Computed values

Task: estimate the DFT (PBEsol) result for neutral antisite gold on the ruthenium sublattice (AuRu) in La5Ru2Au (Fmmm) (32-atom cell).
Answer: DOS within ~0.4 eV of E_F 0.980 states/eV per atom

Q: What does r2SCAN meta-GGA give for ZrIrCoZn (F-43m)?
A: The V/N is 15 Å³/atom.

Q: What does DFT (PBEsol) give for a neutral Sc vacancy (next to 12 Co, 3 Sc and 1 Zr) in Sc3ZrCo8 (R3m) (36-atom cell) (remark: doubtful: the cells may be in different spin or electronic states, so their differences needn't come from the stated change)?
A: The DOS within ~0.4 eV of E_F is 1.304 states/eV per atom.

Q: What does SOGGA11 give for In5GaAs2Sb4 (P1)?
A: The calculated electronic gap between occupied and empty levels is 0.000 eV.

Task: estimate the HSEsol result for a (1 0 0) slab of Mg3Ag3Zn2 (Immm) (8.3 Å film).
Answer: work function Φ 3.7 eV

Task: estimate the HSE06 hybrid DFT result for SnTe2 (P-3m1).
Answer: DOS within ~0.2 eV of E_F 0.454 states/eV per atom and average v_F 9.699 10⁵ m/s

Task: estimate the r2SCAN meta-GGA result for NaBaTa2O6 (C2/m).
Answer: lattice parameter a 8.042 angstrom, unit cell dimension b 8.038 angstrom and cell length c 4.031 angstrom

Q: What does DFT (PBEsol) give for the (110) surface of RbSnCl2I (P-1) (4.6 Å film)?
A: The surface energy is 0.1 J m-2.

Q: What does DFT-LDA give for a (10-10) slab of TiTaAl (P63/mmc) (3.9 Å film)?
A: The work function Φ is 3.7 eV.

Task: estimate the DFT (PBEsol) result for LaPt2PdSi2 (P-3m1).
Answer: C33 183.2 GPa, C44 55.83 GPa, Poisson's ratio (Hill) 0.347, isotropic aggregate V_P 4.496 km s⁻¹, transverse acoustic velocity v_T in polycrystalline form 2.178 km s⁻¹ and Debye temperature Θ_D from the average sound velocity 279.8 K

Task: estimate the HSE06 hybrid DFT result for the (110) surface of Ta3VW4 (P4/mmm) (11.2 Å film).
Answer: work function Φ 4.9 eV

Q: What does LAK give for Cs substituting for Ba in BaMgSiS4 (P21/m) (1 in 4) (remark: doubtful: it includes the strain energy of another functional's geometry)?
A: The substitution energy E_sub is 2.9 eV.

Q: What does vdW-DF-C09 give for mercury incorporated on the zinc sublattice (HgZn) in MgCdZn2O4 (Pmm2) (1 in 8) (remark: doubtful: it includes the strain energy of another functional's geometry)?
A: The substitution energy E_sub is 2.3 eV.

Task: estimate the PET-OMat-S (machine-learned potential) result for a (0 0 1) slab of Ta3Nb8 (C2/m) (12.4 Å film).
Answer: surface energy 2.3 J m-2

Task: estimate the r2SCAN meta-GGA result for tin incorporated on the phosphorus sublattice (SnP) in InGaPSb (P3m1) (1 in 9).
Answer: substitution energy E_sub 1.5 eV

Task: estimate the mBEEF result for CoO8Cl2 (R-3) (remark: doubtful: it includes the strain energy of another functional's geometry).
Answer: formation enthalpy -0.2 eV/atom

Q: What does DFT (PBEsol) give for neutral antisite indium on the gallium sublattice (InGa) (site 3 of 5) in InGa5PSb5 (P3m1) (36-atom cell, from the pure elements)?
A: The formation energy is 0.3 eV.

Task: estimate the r²SCAN0+SOC result for a neutral Te interstitial in Zn6S3Se2Te (Cm) (36-atom cell).
Answer: calculated max. energy gap near E_F 2.769 eV and calculated electronic gap between occupied and empty levels 2.769 eV

Q: What does SevenNet-0 (machine-learned potential) give for Ti3VCo4 (P4/mmm)?
A: The lowest optical phonon frequency at Γ (imaginary shown as negative) is -30.65 cm^-1.

Task: estimate the DFT-LDA result for tin incorporated on the tellurium sublattice (SnTe) in B3 BeTe (1 in 27) (remark: doubtful: the moment doesn't fit the electron count, so bands are partly filled on this k-mesh).
Answer: net magnetic moment of the simulation cell (spin only) 1.247 μB and maximum site-projected spin moment 0.290 μB

Q: What does r2SCAN meta-GGA give for the neutral sulfur vacancy (VS) (next to 1 Hg and 3 Zn) in HgZn4S5 (I-4) (30-atom cell, from the pure elements)?
A: The formation energy is 2.4 eV.

Task: estimate the HISS result for a two-dimensional structure of plumboselite (Pb3SeO5) (2 layers).
Answer: calculated E_g 4.2 eV

Q: What does DFT (PBEsol) give for Ir4Co2Ru3 (Immm)?
A: The crystallographic density D_x is 16.91 g/cc, the average nearest-neighbor distance is 2.612 angstrom, the lattice parameter a is 3.727 angstrom, the unit cell dimension b is 7.885 angstrom, the cell length c is 7.951 angstrom and the mean Co–neighbor distance (12 nearest neighbors) is 2.633 angstrom.

Task: estimate the HSE06 hybrid DFT result for neutral antisite tin on the arsenic sublattice (SnAs) (next to 3 Sn) in K2PbSnAs2 (P3m1) (24-atom cell).
Answer: calculated max. energy gap near E_F 0.606 eV and calculated electronic gap between occupied and empty levels 0.000 eV

Q: What does SG4 give for a (0 0 1) slab of TaPt8 (I4/mmm) (3.9 Å film) (remark: doubtful: it includes the strain energy of another functional's geometry)?
A: The surface energy is 2.5 J m-2.

Q: What does MACE-MPA-0 (machine-learned potential) give for a neutral Ta vacancy (site 1 of 3) in Ti5Ta3C4 (Cm) (24-atom cell, from the pure elements)?
A: The formation energy is 3.9 eV.

Q: What does r²SCAN+SOC give for Ge substituting for Al in TiCu2Al (Fm-3m) (1 in 8)?
A: The substitution energy E_sub is 0.9 eV.

Task: estimate the MS-PBEl result for Cd substituting for Li in LiNb3O8 (P21/m) (1 in 4) (remark: doubtful: it includes the strain energy of another functional's geometry).
Answer: substitution energy E_sub 3.7 eV

Q: What does r2SCAN meta-GGA give for RhAgCu5Al (Pmm2)?
A: The DOS within ~0.4 eV of E_F is 0.429 states/eV per atom.

Q: What does r2SCAN meta-GGA give for gallium incorporated on the mercury sublattice (GaHg) (site 2 of 2) in CdHg3Te4 (P-4m2) (1 in 12)?
A: The lattice parameter a is 4.652 angstrom, the cell length c is 13.09 angstrom, the mean dopant-site bond length (CN = 4) is 2.713 angstrom and the change in average atomic volume is -0.142 %.

Task: estimate the AM05 result for neutral antisite copper on the phosphorus sublattice (CuP) in SrCuP (P-6m2) (24-atom cell).
Answer: DOS within ~0.4 eV of E_F 0.351 states/eV per atom

Task: estimate the HSE06 hybrid DFT result for a slab model of the (100) surface of MoIr8 (about 8 Å thick ({110} on the underlying cubic axes), with Co for the outermost Ir).
Answer: DOS within ~0.2 eV of E_F 0.434 states/eV per atom, DOS spin polarization near E_F 6.35 % and maximum site-projected spin moment 2.440 μB